Calculated properties

Crystal  Symmetry  Functional  Remark  Energy of mixing ΔE_mix (reference states: SrTiO3 and SrZrO3, both in space group Pm-3m) [meV/atom]
Sr2ZrTiO6  Fm-3m  PBE  doubtful: the cell and its end members may not have kept one structure  1.527